## amorphous-phase InGaZnO4, O atom (bonded to 2 Ga and 1 Zn; 2.92 Å from the defect) at an O vacancy holding one H (charge -1; as H on metal; the missing O was bonded to 1 Ga and 3 Zn; nearest metals Zn at 1.8 Å, Zn at 1.9 Å, Zn at 2.0 Å, Ga at 3.0 Å and In at 3.3 Å)
r2SCAN results
remark: such values missed their lab check; a learned potential made the glass; it may ionize in a larger cell; metals trap two of the electrons, and in HSE06 such forms are almost never as stable as charge +1; the sign means little, as η is near 1
nuclear quadrupole coupling constant C_Q of ¹⁷O: 4.77 MHz
EFG asymmetry parameter η: 0.91